When a Zn atom (bonded to 3 O; 3.81 Å from the defect) at an O vacancy (charge 0; the missing O was bonded to 2 Ga and 1 Zn; nearest metals Ga at 1.3 Å, Ga at 1.7 Å, Zn at 2.3 Å, Ga at 3.1 Å and Zn at 3.1 Å) in amorphous indium gallium zinc oxide with an atomic ratio of In:Ga:Zn = 1:3:6 is calculated with HSE06 on r²SCAN geometries (remark: such values missed their lab check; a learned potential made the glass), the ⁶⁷Zn quadrupolar coupling constant C_Q is 56.4 MHz.
We ran HSE06 on r²SCAN geometries on a Zn atom (bonded to 5 O at 2.01 to 2.18 Å) in a-InGaZnO4 (low density, 5.24 g/cc) (defect-free, quenched sample 6) (remark: such values missed their lab check; a learned potential made the glass) and found that its ⁶⁷Zn quadrupolar coupling constant C_Q is 17.3 MHz.
We ran HSE06 on r²SCAN geometries on a Zn atom (bonded to 4 O at 1.95 to 2.04 Å) in amorphous indium gallium zinc oxide with an atomic ratio of In:Ga:Zn = 1:1:2 (defect-free, quenched sample 4) (remark: such values missed their lab check; a learned potential made the glass) and found that its ⁶⁷Zn quadrupolar coupling constant C_Q is 17.8 MHz.
When a Zn atom (bonded to 4 O; to 5 O without the defect; 3.34 Å from the defect) at an O vacancy holding two H (charge 0; as two H on metals; the missing O was bonded to 2 In, 1 Ga and 1 Zn; nearest metals In at 2.1 Å, In at 2.1 Å, Ga at 2.3 Å, Zn at 2.8 Å and Ga at 3.3 Å) in amorphous In-Ga-Zn oxide (In:Ga:Zn = 3:1:2) is calculated with DFT (r2SCAN) (remark: such values missed their lab check; a learned potential made the glass; includes a lasting rearrangement of the glass), the ⁶⁷Zn quadrupolar coupling constant C_Q is -26.1 MHz and the quadrupole asymmetry parameter η is 0.72.
When a Zn atom (bonded to 5 O; 2.77 Å from the defect) at interstitial H (charge -1; as H on metal; nearest metals Zn at 1.7 Å, Zn at 1.9 Å, In at 2.5 Å, Zn at 2.6 Å and Zn at 2.7 Å) in amorphous oxide of In and Zn in the atomic ratio 1:5 is calculated with DFT (r2SCAN) (remark: such values missed their lab check; a learned potential made the glass; usually not the lowest form at this charge), the ⁶⁷Zn quadrupolar coupling constant C_Q is 9.9 MHz and the quadrupole asymmetry parameter η is 0.60.
When a Zn atom (bonded to 5 O; to 4 O without the defect; 3.00 Å from the defect) at interstitial H (charge -1; as a hydroxyl; nearest metals Zn at 2.6 Å, In at 2.7 Å, In at 2.7 Å, In at 2.8 Å and Zn at 3.0 Å) in amorphous indium gallium zinc oxide with an atomic ratio of In:Ga:Zn = 2:1:2 is calculated with DFT (r2SCAN) (remark: such values missed their lab check; a learned potential made the glass; metals trap two of the electrons, and in HSE06 such forms are almost never as stable as charge +1; includes a lasting rearrangement of the glass), the ⁶⁷Zn quadrupolar coupling constant C_Q is 28.5 MHz and the quadrupole asymmetry parameter η is 0.47.
When a Zn atom (bonded to 4 O at 1.89 to 2.03 Å) in amorphous Ga-Zn oxide (Ga:Zn = 1:5) (defect-free, quenched sample 1) is calculated with HSE06 on r²SCAN geometries (remark: such values missed their lab check; a learned potential made the glass), the ⁶⁷Zn quadrupolar coupling constant C_Q is -6.3 MHz.
When a Zn atom (bonded to 4 O; 2.08 Å from the defect) at an O vacancy (charge +2; the missing O was bonded to 4 Zn; nearest metals Zn at 2.0 Å, Zn at 2.1 Å, Zn at 2.2 Å, Zn at 2.8 Å and Zn at 3.3 Å) in amorphous indium gallium zinc oxide with an atomic ratio of In:Ga:Zn = 1:1:4 is calculated with HSE06 on r²SCAN geometries (remark: such values missed their lab check; a learned potential made the glass), the ⁶⁷Zn quadrupolar coupling constant C_Q is 39.5 MHz.
When a Zn atom (bonded to 4 O; 2.74 Å from the defect) at interstitial H (charge +1; as a hydroxyl; nearest metals Zn at 2.3 Å, Zn at 2.3 Å, Zn at 2.7 Å, Zn at 2.7 Å and Ga at 2.8 Å) in amorphous indium gallium zinc oxide with an atomic ratio of In:Ga:Zn = 2:1:3 is calculated with DFT (r2SCAN) (remark: such values missed their lab check; a learned potential made the glass), the ⁶⁷Zn quadrupolar coupling constant C_Q is -16.7 MHz and the quadrupole asymmetry parameter η is 0.23.
When a Zn atom (bonded to 4 O at 1.95 to 2.01 Å) in amorphous In-Ga-Zn oxide (In:Ga:Zn = 4:2:3) (defect-free, quenched sample 6) is calculated with r²SCAN with semicore states (remark: such values missed their lab check; a learned potential made the glass), the ⁶⁷Zn quadrupolar coupling constant C_Q is 11.3 MHz.
We ran LAK on r²SCAN geometries on a Zn atom (bonded to 4 O; 3.54 Å from the defect) at interstitial H (charge -1; as H on metal; nearest metals Zn at 1.7 Å, Zn at 1.8 Å, Zn at 1.9 Å, Ga at 3.1 Å and Ga at 3.5 Å) in amorphous oxide of Ga and Zn in the atomic ratio 2:1 (remark: such values missed their lab check; a learned potential made the glass; usually not the lowest form at this charge; includes a lasting rearrangement of the glass) and found that its ⁶⁷Zn quadrupolar coupling constant C_Q is 9.3 MHz.
When a Zn atom (bonded to 4 O at 1.93 to 2.08 Å) in amorphous In-Zn oxide (In:Zn = 1:3) (defect-free, quenched sample 3) is calculated with LAK on r²SCAN geometries (remark: such values missed their lab check; a learned potential made the glass), the ⁶⁷Zn quadrupolar coupling constant C_Q is 18.0 MHz.
We ran LAK on r²SCAN geometries on a Zn atom (bonded to 4 O; 2.62 Å from the defect) at an O vacancy holding one H (charge -1; as H on metal; the missing O was bonded to 2 Ga and 2 Zn; nearest metals Ga at 1.8 Å, Zn at 2.6 Å, Zn at 2.8 Å, Zn at 3.3 Å and Zn at 3.4 Å) in amorphous oxide of Ga and Zn in the atomic ratio 1:2 (remark: such values missed their lab check; a learned potential made the glass; metals trap two of the electrons, and in HSE06 such forms are almost never as stable as charge +1; includes a lasting rearrangement of the glass; the sign means little, as η is near 1) and found that its ⁶⁷Zn quadrupolar coupling constant C_Q is 24.9 MHz.
When a Zn atom (bonded to 4 O; 2.32 Å from the defect) at interstitial H (charge -1; as a hydroxyl; nearest metals Zn at 2.3 Å, Zn at 2.4 Å, Zn at 2.5 Å, In at 2.8 Å and Zn at 3.0 Å) in amorphous In-Zn oxide (In:Zn = 1:2) is calculated with HSE06 on r²SCAN geometries (remark: such values missed their lab check; a learned potential made the glass; metals trap two of the electrons, and in HSE06 such forms are almost never as stable as charge +1), the ⁶⁷Zn quadrupolar coupling constant C_Q is -21.3 MHz.
When a Zn atom (bonded to 4 O; 2.24 Å from the defect) at interstitial H (charge +1; as a hydroxyl; nearest metals Zn at 2.2 Å, Zn at 2.4 Å, Zn at 2.5 Å, In at 2.6 Å and In at 2.7 Å) in amorphous oxide of In and Zn in the atomic ratio 1:1 is calculated with LAK on r²SCAN geometries (remark: such values missed their lab check; a learned potential made the glass; includes a lasting rearrangement of the glass), the ⁶⁷Zn quadrupolar coupling constant C_Q is 18.6 MHz.
We ran HSE06 on r²SCAN geometries on a Zn atom (bonded to 4 O; 3.98 Å from the defect) at an O vacancy (charge +2; the missing O was bonded to 2 Ga and 1 Zn; nearest metals Zn at 2.2 Å, Ga at 2.3 Å, Ga at 2.6 Å, Zn at 3.3 Å and Zn at 3.5 Å) in amorphous In-Ga-Zn oxide (In:Ga:Zn = 1:2:1) (remark: such values missed their lab check; a learned potential made the glass) and found that its ⁶⁷Zn quadrupolar coupling constant C_Q is -20.7 MHz.